DFT results

Compound, Space group, Case, Functional, Result
BaSrNb2O6, No. 123, at 10 GPa, SevenNet-0 (machine-learned potential), volume 13.3 Å³/atom
CuGaC2O6, R-3, -, MACE-MPA-0 (machine-learned potential), elastic constant C11 188.8 GPa; elastic constant C12 82.09 GPa; elastic constant C13 50.61 GPa; elastic constant C33 111.3 GPa; elastic constant C44 -5.39 GPa